Simulation summary

Within rev-vdW-DF2, PbGeZn2O4 (P4mm) (1 + 1 superlattice) is found to have a ΔH$_f$ of -1.14 eV per atom.

Within optB88-vdW, SiGeTeS3 (P1) (1 + 1 superlattice) is found to have a calculated electronic band gap of 1.36 eV.

HfTiZr$_2$N$_4$ (No. 187) (1:1 superlattice) was studied in PET-OMAD-S (machine-learned potential), where its ΔH$_f$ equals -1.88 eV per atom.

Within MACE-MPA-0 (machine-learned potential), MgCu$_2$Sn (No. 194) is found to have a c$_{44}$ of 13.65 GPa.

TiCrN$_2$ (No. 123) (3:3 superlattice) was studied in GGA-PBEsol (remark: not the ground state), where its volume per atom equals 8.9 Å³ per atom.

A 2D sheet of molybdenum diselenide (bilayer, 180° twist, Se above a hollow site) was studied in HSE06@PBE, where its calculated electronic band gap equals 1.68 eV.

Within GGA-PBEsol, Ni$_2$PAs (No. 187) is found to have a volume per atom of 13.0 Å³ per atom.

AlGaPAs (No. 115) (2:2 superlattice) was studied in HSE06@PBE, where its calculated electronic band gap equals 1.84 eV.

Within PBE+D3(BJ), WSTe (R3m) is found to have a lattice constant a of 3.324 angstrom, a lattice constant c of 19.13 angstrom, a crystallographic density D$_x$ of 9.344 g/cm³, an average nearest-neighbor distance of 2.523 angstrom and an average distance from W to its 6 nearest neighbors of 2.572 angstrom.

FeCoPt$_3$PdNi$_2$ (No. 25) (2:2 superlattice) was studied in GGA-PBE, where its net magnetization equals 0.99 μ_B/atom.

ZnCdSeTe (No. 25) (3:3 superlattice) was studied in GGA-PBEsol, where its volume per atom equals 27.8 Å³ per atom.

Within GGA-PBE, In$_2$GaSb$_3$ (No. 119) is found to have a volume per atom of 34.3 Å³ per atom.